Crystal	Symmetry	Case	Functional	Remark	Result
Hf2ZrTi3N6	C2/m	at 6 GPa	PBEsol+DMFT	-	largest paramagnetic-state d-shell local moment at long times 0.117 μ_B; highest instantaneous on-site magnetic moment of the d electrons 1.436 μ_B; quasiparticle mass enhancement factor m*/m_b 1.145
ScSbNi2O6	R3	-1.5% biaxial strain parallel to (11-20), zero out-of-plane strain	PBEsol+DMFT	not the ground state	largest paramagnetic-state d-shell local moment at long times 1.879 μ_B; highest instantaneous on-site magnetic moment of the d electrons 1.915 μ_B
intermetallic TiAuGa	F-43m	fixed HfAuGa cell	PBEsol+DMFT	-	largest paramagnetic-state d-shell local moment at long times 0.025 μ_B; highest instantaneous on-site magnetic moment of the d electrons 1.640 μ_B
intermetallic Sc4Ru	I4/m	-	PBEsol+DMFT	-	largest paramagnetic-state d-shell local moment at long times 0.015 μ_B; highest instantaneous on-site magnetic moment of the d electrons 1.437 μ_B; quasiparticle mass enhancement factor m*/m_b 1.007
iron cobalt palladium nitride (FeCo2PdN)	P4/mmm	applied [110]–[001] shear of +1.12%	PBEsol+DMFT	-	largest paramagnetic-state d-shell local moment at long times 2.515 μ_B; highest instantaneous on-site magnetic moment of the d electrons 2.761 μ_B
zirconium niobium nitride (ZrNb3N4)	I4/mmm	-	PBEsol+DMFT	-	largest paramagnetic-state d-shell local moment at long times 0.121 μ_B; highest instantaneous on-site magnetic moment of the d electrons 1.601 μ_B; quasiparticle mass enhancement factor m*/m_b 1.114
intermetallic V2Ir3Sn	P4/mmm	-	PBEsol+DMFT	-	largest paramagnetic-state d-shell local moment at long times 0.365 μ_B; highest instantaneous on-site magnetic moment of the d electrons 1.878 μ_B; quasiparticle mass enhancement factor m*/m_b 1.278
L10 NbIr	-	-1.6% isotropic strain within the (110) plane	PBEsol+DMFT	-	largest paramagnetic-state d-shell local moment at long times 0.069 μ_B; highest instantaneous on-site magnetic moment of the d electrons 1.714 μ_B; quasiparticle mass enhancement factor m*/m_b 1.074
tungsten molybdenum carbide (WMo2C3)	Amm2	-	PBEsol+DMFT	-	largest paramagnetic-state d-shell local moment at long times 0.049 μ_B; highest instantaneous on-site magnetic moment of the d electrons 1.702 μ_B; quasiparticle mass enhancement factor m*/m_b 1.043
intermetallic InPtPd2	P4/mmm	-	PBEsol+DMFT	-	largest paramagnetic-state d-shell local moment at long times 0.037 μ_B; highest instantaneous on-site magnetic moment of the d electrons 0.713 μ_B; quasiparticle mass enhancement factor m*/m_b 1.033
ZrNi2Al	P63/mmc	-	PBEsol+DMFT	-	largest paramagnetic-state d-shell local moment at long times 0.031 μ_B; highest instantaneous on-site magnetic moment of the d electrons 1.013 μ_B; quasiparticle mass enhancement factor m*/m_b 1.108
intermetallic VGaFe2	P4/mmm	-	PBEsol+DMFT	-	largest paramagnetic-state d-shell local moment at long times 0.187 μ_B; highest instantaneous on-site magnetic moment of the d electrons 1.794 μ_B; quasiparticle mass enhancement factor m*/m_b 1.367
dicobalt nitride	Pnnm	applied [001]–[100] shear of +1.8%	PBEsol+DMFT	-	largest paramagnetic-state d-shell local moment at long times 0.285 μ_B; highest instantaneous on-site magnetic moment of the d electrons 1.544 μ_B; quasiparticle mass enhancement factor m*/m_b 1.622
intermetallic MnNi2	C2/m	-	PBEsol+DMFT	not the ground state	largest paramagnetic-state d-shell local moment at long times 3.495 μ_B; highest instantaneous on-site magnetic moment of the d electrons 3.662 μ_B
intermetallic TiW3	C2/m	-	PBEsol+DMFT	-	largest paramagnetic-state d-shell local moment at long times 0.113 μ_B; highest instantaneous on-site magnetic moment of the d electrons 1.585 μ_B; quasiparticle mass enhancement factor m*/m_b 1.050
silver cobalt selenide (AgCoSe2)	I-42d	-	PBEsol+DMFT	-	largest paramagnetic-state d-shell local moment at long times 2.764 μ_B; highest instantaneous on-site magnetic moment of the d electrons 2.885 μ_B
MnReRh4Al6	I4/mmm	-	PBEsol+DMFT	-	largest paramagnetic-state d-shell local moment at long times 2.966 μ_B; highest instantaneous on-site magnetic moment of the d electrons 3.223 μ_B
intermetallic Ru2Rh2Co	Immm	-	PBEsol+DMFT	-	largest paramagnetic-state d-shell local moment at long times 0.580 μ_B; highest instantaneous on-site magnetic moment of the d electrons 1.607 μ_B; quasiparticle mass enhancement factor m*/m_b 1.506
intermetallic TaRh3	P6_3/mmc	-	PBEsol+DMFT	-	largest paramagnetic-state d-shell local moment at long times 0.074 μ_B; highest instantaneous on-site magnetic moment of the d electrons 1.263 μ_B; quasiparticle mass enhancement factor m*/m_b 1.126
intermetallic Zr2VRe	R-3m	-	PBEsol+DMFT	-	largest paramagnetic-state d-shell local moment at long times 2.610 μ_B; highest instantaneous on-site magnetic moment of the d electrons 2.952 μ_B
BaNi2Si2N	I4/mmm	-	PBEsol+DMFT	-	largest paramagnetic-state d-shell local moment at long times 0.066 μ_B; highest instantaneous on-site magnetic moment of the d electrons 0.977 μ_B; quasiparticle mass enhancement factor m*/m_b 1.194
Ni2CuGa3	P-3m1	-	PBEsol+DMFT	-	largest paramagnetic-state d-shell local moment at long times 0.034 μ_B; highest instantaneous on-site magnetic moment of the d electrons 0.947 μ_B; quasiparticle mass enhancement factor m*/m_b 1.133
intermetallic HfTiNbGa	Cmm2	-	PBEsol+DMFT	-	largest paramagnetic-state d-shell local moment at long times 0.162 μ_B; highest instantaneous on-site magnetic moment of the d electrons 1.746 μ_B; quasiparticle mass enhancement factor m*/m_b 1.112
intermetallic PtPd3Mn4	I4/mmm	ε_[100] = -3.6%, uniaxial	PBEsol+DMFT	-	largest paramagnetic-state d-shell local moment at long times 3.942 μ_B; highest instantaneous on-site magnetic moment of the d electrons 4.033 μ_B